{"compound": "amorphous In-Ga-Zn oxide (In:Ga:Zn = 1:3:6)", "system": "O atom (of those within 4 Å) whose 1s level changes most at interstitial H (charge -1)", "method": "r2SCAN ΔSCF", "remark": "not checked against measurements; a learned potential made the glass; some sites include a lasting rearrangement of the glass; most sites probably have a lower form", "dispersion (1 s.d.) of oxygen 1s core-level shifts among 32 sites [eV]": 0.46}
{"compound": "amorphous 3:1:2 indium-gallium-zinc oxide", "system": "hydroxyl's O at interstitial H (charge +1)", "method": "r2SCAN ΔSCF", "remark": "a learned potential made the glass; some sites aren't minima in HSE06; some sites include a lasting rearrangement of the glass", "dispersion (1 s.d.) of oxygen 1s core-level shifts among 29 sites [eV]": 0.37}